Computed values

- ZB AlN containing 8.33% boron (cation basis), stress-free, one quasi-random Al44B4N48 cell: DFT (LDA) (remark: not checked against measurements) total energy difference with respect to the wurtzite phase 42.7 meV per formula unit
- layered hexagonal AlN alloyed with Mg and Hf (25% and 25% of the cation sublattice, respectively), flat layers imposed, stress-free, one quasi-random Al24Mg12Hf12N48 cell: HSE06 on r2SCAN+rVV10 geometries (remark: not checked against measurements) total energy difference with respect to the wurtzite phase 30.9 meV per formula unit
- layered hexagonal (held flat) GaN with Zn on 4.17% of the cation sites and O on 4.17% of the anion sites, stress-free, one quasi-random Ga46Zn2N46O2 cell: HSE06 on r2SCAN+rVV10 geometries (remark: not checked against measurements) total energy difference with respect to the wurtzite phase 462.9 meV per formula unit
- zinc blende AlN co-doped with 12.5% Zn and 12.5% Si on the cation sites, stress-free, one quasi-random Al36Zn6Si6N48 cell: HSE06 on r2SCAN+rVV10 geometries (remark: not checked against measurements) total energy difference with respect to the wurtzite phase -7.4 meV per formula unit
- zinc blende GaN co-doped with 25% Ca and 25% Hf on the cation sites, stress-free, one quasi-random Ga24Ca12Hf12N48 cell: DFT (LDA) (remark: not checked against measurements) total energy difference with respect to the wurtzite phase 100.8 meV per formula unit
- layered hexagonal AlN alloyed with Ca and Ti (25% and 25% of the cation sublattice, respectively), flat layers imposed, stress-free, one quasi-random Al24Ca12Ti12N48 cell: r2SCAN+rVV10 (remark: not checked against measurements) total energy difference with respect to the wurtzite phase 135.6 meV per formula unit
- layered hexagonal AlN alloyed with Mg and Zr (8.33% and 8.33% of the cation sublattice, respectively), flat layers imposed, stress-free, one quasi-random Al40Mg4Zr4N48 cell: HSE06 on r2SCAN+rVV10 geometries (remark: not checked against measurements) total energy difference with respect to the wurtzite phase 146.3 meV per formula unit
- zinc blende AlN with Sb on 16.7% of the cation sites, stress-free, one quasi-random Al40Sb8N48 cell: DFT-PBEsol (remark: not checked against measurements) total energy difference with respect to the wurtzite phase 7.7 meV per formula unit
- NaCl-type GaN with Sc substituting 41.7% of the cations, stress-free, one quasi-random Ga28Sc20N48 cell: r2SCAN+rVV10 (remark: this method missed its lab check) total energy difference with respect to the wurtzite phase 192.6 meV per formula unit
- ZB Al0.83Sc0.17N containing 4.17% lutetium (cation basis), stress-free, one quasi-random Al38Sc8Lu2N48 cell: DFT-r2SCAN (remark: not checked against measurements) total energy difference with respect to the wurtzite phase 82.3 meV per formula unit
- GaN in the NaCl (B1) structure containing 8.33% zinc and 8.33% zirconium on the metal sites, stress-free, one quasi-random Ga40Zn4Zr4N48 cell: DFT (LDA) (remark: the same calculation in r2SCAN+rVV10 missed its lab check) total energy difference with respect to the wurtzite phase 673.6 meV per formula unit
- ZB AlN containing 25% boron (cation basis), stress-free, one quasi-random Al36B12N48 cell: DFT (LDA) (remark: not checked against measurements) total energy difference with respect to the wurtzite phase 64.6 meV per formula unit
- NaCl-type GaN with Sc substituting 50% of the cations, stress-free, one quasi-random Ga24Sc24N48 cell: HSE06 on r2SCAN+rVV10 geometries (remark: the same calculation in r2SCAN+rVV10 missed its lab check) total energy difference with respect to the wurtzite phase 156.5 meV per formula unit
- layered hexagonal (held flat) Al0.83Sc0.17N with Y on 16.7% of the cation sites, stress-free, one quasi-random Al32Sc8Y8N48 cell: DFT (LDA) (remark: not checked against measurements) total energy difference with respect to the wurtzite phase 106.2 meV per formula unit
- co-substituted layered hexagonal GaN (no buckling allowed) with Mg at a cation fraction of 2.08% and O at an anion fraction of 2.08%, stress-free, one quasi-random Ga47MgN47O cell: DFT-PBEsol (remark: not checked against measurements) total energy difference with respect to the wurtzite phase 447.0 meV per formula unit
- ZnO, layered hexagonal, buckling suppressed by constraint, Cd dopant on 4.17% of cation sites, stress-free, one quasi-random Zn46Cd2O48 cell: r2SCAN+rVV10 (remark: not checked against measurements) total energy difference with respect to the wurtzite phase 106.9 meV per formula unit
- rock salt ZnO with uncompensated vacancies on 4.17% of the O sites, stress-free, Zn48O46 cell: HSE06 on r2SCAN+rVV10 geometries (remark: the same calculation in r2SCAN+rVV10 missed its lab check) total energy difference with respect to the wurtzite phase 279.6 meV per formula unit
- AlN in the NaCl (B1) structure containing 8.33% calcium and 4.17% vanadium on the metal sites, stress-free, one quasi-random Al42Ca4V2N48 cell: DFT-r2SCAN (remark: the same calculation in r2SCAN+rVV10 missed its lab check) total energy difference with respect to the wurtzite phase 376.8 meV per formula unit
- ZB Al0.75Sc0.25N:Mg (Mg on 12.5% of cation sites, compensating V_N on 4.17% of N sites), stress-free, one quasi-random Al30Sc12Mg6N46 cell: r2SCAN+rVV10 (remark: not checked against measurements) total energy difference with respect to the wurtzite phase 116.2 meV per formula unit
- (Mg, O)-codoped rock-salt Al0.75Sc0.25N with 4.17% of the cations replaced by Mg and 4.17% of the anions by O, stress-free, one quasi-random Al34Sc12Mg2N46O2 cell: r2SCAN+rVV10 (remark: this method missed its lab check) total energy difference with respect to the wurtzite phase 144.7 meV per formula unit
- NaCl-type AlN with B substituting 20.8% of the cations, stress-free, one quasi-random Al38B10N48 cell: r2SCAN+rVV10 (remark: this method missed its lab check) total energy difference with respect to the wurtzite phase 456.6 meV per formula unit
- co-substituted layered hexagonal Al0.67Sc0.33N (no buckling allowed) with Ca at a cation fraction of 8.33% and O at an anion fraction of 8.33%, stress-free, one quasi-random Al28Sc16Ca4N44O4 cell: DFT-r2SCAN (remark: not checked against measurements) total energy difference with respect to the wurtzite phase 106.4 meV per formula unit
- Zr-doped rocksalt GaN with Zr on 6.25% of cation sites and charge-compensating cation vacancies on 2.08%, stress-free, one quasi-random Ga44Zr3N48 cell: DFT (LDA) (remark: the same calculation in r2SCAN+rVV10 missed its lab check) total energy difference with respect to the wurtzite phase 696.8 meV per formula unit
- planar-constrained layered hexagonal phase of AlN with boron occupying entire c-axis columns at a cation fraction of 16.7%, stress-free, Al40B8N48 cell: r2SCAN+rVV10 (remark: not checked against measurements) total energy difference with respect to the wurtzite phase 390.9 meV per formula unit